Simulation summary

## the aqueous equilibrium [AlF3(H2O)3] + F⁻ ⇌ [AlF4(H2O)2]⁻ + H2O
ωB97M-V/SMD//B3LYP-D4 with no outer waters results
remark: this method missed its lab check; the method's mean absolute error on like measurements is 8.1 log units
common logarithm of the equilibrium binding constant at 25 °C: 15.7
standard Gibbs energy of reaction (ΔrG°) at 25 °C: -89.8 kJ mol⁻¹

## displacement of one H2O from [Zn(H2O)6]²⁺(aq) by HO2⁻(aq) to form [Zn(HO2)(H2O)5]⁺(aq), ligand, in any protonation state: peroxide
ωB97M-V/SMD//B3LYP-D4 with 12 explicit outer waters results
remark: this method missed its lab check; the method's mean absolute error on like measurements is 1.8 log units
common logarithm of the equilibrium binding constant at 25 °C: 4.2
standard Gibbs energy of reaction (ΔrG°) at 25 °C: -24.1 kJ mol⁻¹

## ligand-exchange equilibrium [Ru(H2O)6]³⁺ + C6H8N3O2⁻ ⇄ [Ru(C6H8N3O2)(H2O)3]²⁺ + 3 H2O in aqueous medium, ligand, in any protonation state: L-histidinate
ωB97M-V/SMD//B3LYP-D4 with 12 explicit outer waters results
remark: this method missed its lab check; the method's mean absolute error on like measurements is 1.8 log units
common logarithm of the equilibrium binding constant at 25 °C: 25.9
standard Gibbs energy of reaction (ΔrG°) at 25 °C: -148.0 kJ mol⁻¹

## conversion of [Zn(C2H7NO)(H2O)4]²⁺ to [Zn(C2H7NO)2(H2O)2]²⁺ in water with uptake of one C2H7NO and loss of 2 H2O, ligand, in any protonation state: ethanolamine
LC-ωPBE-D3(BJ)/SMD//B3LYP-D4 with no outer waters results
remark: the same calculation in ωB97M-V/SMD missed its lab check; the method's mean absolute error on like measurements is 8.8 log units
common logarithm of the equilibrium binding constant at 25 °C: 7.4

## aqueous-phase ligand exchange equilibrium [Ga(H2O)6]³⁺ + C6H5N3 ⇄ [Ga(C6H5N3)(H2O)5]³⁺ + H2O, ligand, in any protonation state: benzotriazole
r2SCAN-D4/SMD//B3LYP-D4 with no outer waters results
remark: the same calculation in ωB97M-V/SMD missed its lab check; the method's mean absolute error on like measurements is 8.8 log units
common logarithm of the equilibrium binding constant at 25 °C: 0.9

## aqueous-phase complex formation equilibrium [Ru(H2O)6]³⁺ + H2NSO3⁻ ⇄ [Ru(H2NSO3)(H2O)5]²⁺ + H2O, ligand, in any protonation state: sulfamate
PBE0-D3(BJ)/SMD//B3LYP-D4 with no outer waters results
remark: the same calculation in ωB97M-V/SMD missed its lab check; the method's mean absolute error on like measurements is 8.8 log units
common logarithm of the equilibrium binding constant at 25 °C: 11.8

## aqueous equilibrium [LaF5(H2O)]²⁻ + F⁻ ⇌ [LaF6(H2O)]³⁻
ωB97M-V/SMD//B3LYP-D4 with 12 explicit outer waters results
remark: this method missed its lab check; the method's mean absolute error on like measurements is 1.8 log units
common logarithm of the equilibrium binding constant at 25 °C: -2.3
standard Gibbs energy of reaction (ΔrG°) at 25 °C: 13.2 kJ mol⁻¹

## binding of the C2H4NO2⁻ anion to [Cu(H2O)6]²⁺ yielding [Cu(C2H4NO2)(H2O)4]⁺ + 2 H2O in water, ligand, in any protonation state: glycinate
LC-ωPBE-D3(BJ)/SMD//B3LYP-D4 with no outer waters results
remark: the same calculation in ωB97M-V/SMD missed its lab check; the method's mean absolute error on like measurements is 8.8 log units
common logarithm of the equilibrium binding constant at 25 °C: 20.7

## [Ru(NH2OH)(H2O)5]²⁺ + NH2OH ⇌ [Ru(NH2OH)2(H2O)4]²⁺ + H2O in water, ligand, in any protonation state: hydroxylamine
ωB97M-V/SMD//B3LYP-D4 with 12 explicit outer waters results
remark: this method missed its lab check; the method's mean absolute error on like measurements is 1.8 log units
common logarithm of the equilibrium binding constant at 25 °C: 7.2
standard Gibbs energy of reaction (ΔrG°) at 25 °C: -41.3 kJ mol⁻¹

## binding of C3H2O4²⁻ to [Zn(C3H2O4)(H2O)4] in water to give [Zn(C3H2O4)2(H2O)]²⁻ and 3 H2O, ligand, in any protonation state: malonate
ωB97M-V/SMD//B3LYP-D4 with no outer waters results
remark: this method missed its lab check; the method's mean absolute error on like measurements is 8.1 log units
common logarithm of the equilibrium binding constant at 25 °C: 10.7
standard Gibbs energy of reaction (ΔrG°) at 25 °C: -61.2 kJ mol⁻¹

## the aqueous equilibrium [Hg(NH3)4]²⁺ + NH3 ⇌ [Hg(NH3)5]²⁺
r2SCAN-D4/SMD//B3LYP-D4 with 12 explicit outer waters results
remark: the same calculation in ωB97M-V/SMD missed its lab check; the method's mean absolute error on like measurements is 1.9 log units
common logarithm of the equilibrium binding constant at 25 °C: -0.6

## aqueous-phase complex formation equilibrium [Co(H2O)6]³⁺ + H2PO4⁻ ⇄ [Co(H2PO4)(H2O)5]²⁺ + H2O, ligand, in any protonation state: phosphate
r2SCAN-D4/SMD//B3LYP-D4 with no outer waters results
remark: the same calculation in ωB97M-V/SMD missed its lab check; the method's mean absolute error on like measurements is 8.8 log units
common logarithm of the equilibrium binding constant at 25 °C: 13.4

## ligand-exchange equilibrium [Al(H2O)6]³⁺ + C3H6NO3⁻ ⇄ [Al(C3H6NO3)(H2O)4]²⁺ + 2 H2O in aqueous medium, ligand, in any protonation state: L-serinate
PBE0-D3(BJ)/SMD//B3LYP-D4 with no outer waters results
remark: the same calculation in ωB97M-V/SMD missed its lab check; the method's mean absolute error on like measurements is 8.8 log units
common logarithm of the equilibrium binding constant at 25 °C: 20.6

## conversion of [Zn(H2O)6]²⁺ to [Zn(C2H6O2)(H2O)4]²⁺ in water with uptake of one C2H6O2 and loss of 2 H2O, ligand, in any protonation state: ethylene glycol
ωB97M-V/SMD//B3LYP-D4 with 12 explicit outer waters plus a DLPNO-CCSD(T) correction found without them results
remark: the same calculation in ωB97M-V/SMD missed its lab check; the method's mean absolute error on like measurements is 2.3 log units
common logarithm of the equilibrium binding constant at 25 °C: 1.6

## equilibrium [ZrCl4(H2O)2](aq) + Cl⁻(aq) ⇌ [ZrCl5(H2O)]⁻(aq) + H2O
LC-ωPBE-D3(BJ)/SMD//B3LYP-D4 with no outer waters results
remark: the same calculation in ωB97M-V/SMD missed its lab check; the method's mean absolute error on like measurements is 8.8 log units
common logarithm of the equilibrium binding constant at 25 °C: 8.6

## reaction of [Sn(H2O)5]²⁺ with C6H4O2²⁻ in water to give [Sn(C6H4O2)(H2O)2] and 3 H2O, ligand, in any protonation state: catecholate
PBE0-D3(BJ)/SMD//B3LYP-D4 with no outer waters results
remark: the same calculation in ωB97M-V/SMD missed its lab check; the method's mean absolute error on like measurements is 8.8 log units
common logarithm of the equilibrium binding constant at 25 °C: 39.3